{"formula": "Zn2Au4AgMg", "sg": "R-3m, rhombohedral", "xc": "r2SCAN", "formation enthalpy [eV per atom]": -0.27}
{"formula": "Al9AgSc2", "sg": "P4/mmm, tetragonal", "xc": "r2SCAN", "formation enthalpy [eV per atom]": -0.27}
{"formula": "Ir2RhY4", "sg": "R-3m, rhombohedral", "xc": "r2SCAN", "formation enthalpy [eV per atom]": -0.87}
{"formula": "In5PtIrLa", "sg": "Imm2, orthorhombic", "xc": "r2SCAN", "formation enthalpy [eV per atom]": -0.58}
{"formula": "NiCo4Nb", "sg": "F-43m, cubic", "xc": "r2SCAN", "formation enthalpy [eV per atom]": -0.01}
{"formula": "Li2CeCoO4", "sg": "I-42m", "xc": "r2SCAN+U", "formation enthalpy [eV per atom]": -2.41}
{"formula": "FeTaZr", "sg": "Imma, orthorhombic", "xc": "r2SCAN", "formation enthalpy [eV per atom]": -0.06}
{"formula": "CaY2Rh2", "sg": "P4/mbm", "xc": "r2SCAN", "formation enthalpy [eV per atom]": -0.62}
{"formula": "AmAgCsTe3", "sg": "Cmcm, orthorhombic", "xc": "r2SCAN+rVV10", "formation enthalpy [eV per atom]": -0.98}
{"formula": "Cs2RbUCl6", "sg": "Pmmn", "xc": "r2SCAN+U", "formation enthalpy [eV per atom]": -2.28}
{"formula": "Ba3Se", "sg": "R-3m, rhombohedral", "xc": "r2SCAN+rVV10", "formation enthalpy [eV per atom]": -1.12}
{"formula": "YSeO3Br", "sg": "Pnma, orthorhombic", "xc": "r2SCAN", "formation enthalpy [eV per atom]": -2.12}
{"formula": "CuHfAs2", "sg": "P4/nmm, tetragonal", "xc": "r2SCAN", "formation enthalpy [eV per atom]": -0.55}
{"formula": "La3B2N3", "sg": "P2/m, monoclinic", "xc": "r2SCAN", "formation enthalpy [eV per atom]": -1.32}
{"formula": "Pb2VO9As2", "sg": "P2_1/c, monoclinic", "xc": "r2SCAN+U", "formation enthalpy [eV per atom]": -1.74}
{"formula": "NiTeO2", "sg": "P1, triclinic", "xc": "r2SCAN+U", "formation enthalpy [eV per atom]": -0.86}